Computed values

| crystal | space group | theory | magnetic moment per atom [μ_B/atom] |
|---|---|---|---|
| Zn3TeS2 | Imm2 | r²SCAN | 0.00 |